{"formula": "V5Al", "sg": "Cmmm, No. 65", "case": "at 15 GPa", "xc": "WC", "DOS within ~0.2 eV of E_F [states/eV per atom]": 0.970}
{"formula": "BaCu2As2", "sg": "P4/nmm, No. 129", "xc": "HSE03", "DOS within ~0.2 eV of E_F [states/eV per atom]": 0.333}